First-principles data

Ba1 Pt1 Sr1 Zn1 (No. 160) by GGA-PBEsol (remark: doubtful) -> mean Fermi velocity 3.077 10⁵ m/s
Ag1 Pt1 Y2 (No. 123) by SCAN+rVV10 -> mean Fermi velocity 6.624 10⁵ m/s